First-principles data

crystal & symmetry & system & functional & remark & result \\
\hline
(111) face of silicon with one OH grafted onto each outermost silicon atom & - & band of the torsion of OH bonded to Si (mixed with the motion of the slab's own bonds; 6 modes per cell), 1.2 nm² cell & r2SCAN+rVV10 & an idealized termination & mean harmonic wavenumber weighted by IR intensity 315 cm⁻¹; harmonic band position after H → D exchange 253 cm⁻¹ \\
α-cristobalite SiO2(101) surface with 4.9 single silanol groups per nm² & - & loss peak (mostly the O-H stretch of weakly hydrogen-bonded OH bonded to Si) in the infrared difference spectrum (after less before, reacting groups only, field normal to the surface, 20 cm-1 line width) of the step O-H* + Hf(MeCp)2Me(OMe) → O-Hf(MeCp)2(OMe)* + CH4, 1.6 nm² cell & r2SCAN+rVV10 & such values missed their lab check in r2SCAN+rVV10; the product may have lower forms & harmonic wavenumber 3697 cm⁻¹ \\
hexagonal GaN & - & substitutional P impurity at the Ga site (P_Ga), charge +2, C3v symmetry, local vibrational mode: the 2nd highest of 5, mainly a stretch of N-P, degenerate & RPBE at r2SCAN's lattice & - & harmonic wavenumber 791 cm⁻¹ \\
β-Si3N4(0001) surface terminated with 6.0 NH2 and 6.0 NH per nm² & - & band of the N-H stretch of weakly hydrogen-bonded NH2 bonded to Si (one mode per cell) at the reacting site after the step N-HfCl3* + NH3 → N-HfCl2(NH2)* + HCl (earlier: HfCl4 binds at N-H and loses Cl as HCl), 1.5 nm² cell & r2SCAN+rVV10 & such values missed their lab check in r2SCAN+rVV10; the product may have lower forms & harmonic wavenumber 3363 cm⁻¹; harmonic band position after H → D exchange 2445 cm⁻¹ \\
monoclinic HfO2 & - & complex formed by a substitutional Ba impurity at the Hf site and a substitutional N impurity at the O site (Ba_Hf–N_O), charge +2, at a 3-fold site of O, C1 symmetry, local vibrational mode: the 2nd highest of 2, an asymmetric O-N-O stretch & PBEsol at r2SCAN's lattice & its lab check passed, but had no case like this & harmonic wavenumber 876 cm⁻¹ \\
4H-SiC & - & complex formed by a substitutional P impurity at the Si site and an O interstitial (P_Si–O_i), 4H polytype, charge +1, C1 symmetry, local vibrational mode: the 2nd highest of 3 found about its light atoms, mostly of atoms other than the defect's O and P, in a phonon gap & HSE06 at r2SCAN's lattice & its lab check passed, but had no case like this; the defect has a further local mode, which wasn't calculated & harmonic wavenumber 719 cm⁻¹ \\
wurtzite AlN & P63mc & C interstitial (C_i), charge -2, Cs symmetry, local vibrational mode: the highest of 2 & PBEsol at r2SCAN's lattice & - & harmonic wavenumber 1142 cm⁻¹ \\
2H-WSe2 & P63/mmc & N on Se's site next to Nb on W's site, 2H polytype, at the measured lattice, charge 0, Cs symmetry, local vibrational mode: the 2nd highest of 3, mainly a stretch of Nb-N & HSE06 & - & harmonic wavenumber 595 cm⁻¹ \\